First-principles data

Ag3V4CaO12 (Im-3, cubic) by PBE+U → formation energy -1.94 eV per atom
antiperovskite InSc3N (Pm-3m, cubic) by PBEsol → formation energy -1.25 eV per atom
Ni2CuIn (F-43m) by LDA → formation energy 0.01 eV per atom
ordered Cd0.2Zn0.8S (R3m, rhombohedral) by PET-OMAD-S (machine-learned potential) → formation energy -0.77 eV per atom
Sn4S5TeSe2 (Cm, monoclinic) by r²SCAN → formation energy -0.42 eV per atom
Bi4P2Te5Se (P3m1) by PBE+D3(BJ) → formation energy -0.08 eV per atom
TaGe2 (tantalum digermanide) (I4/mmm, tetragonal) by r²SCAN → formation energy -0.14 eV per atom
NiEr3Si3 (C2/m, monoclinic) by PBE → formation energy -0.83 eV per atom
Mn2Tl3F7 (I4/mmm, tetragonal) by PBE+U → formation energy -2.50 eV per atom
ZrTiSi4 (Amm2) by r²SCAN (remark: doubtful: it includes the strain energy of another functional's geometry) → formation energy -0.59 eV per atom
TiSi2N4 (I-42d, tetragonal) by PBEsol (remark: doubtful: it includes the strain energy of another functional's geometry) → formation energy -1.19 eV per atom
SbInSe2Te (R3m, rhombohedral) by PET-OMAD-S+D3(BJ) (machine-learned potential) → formation energy -0.28 eV per atom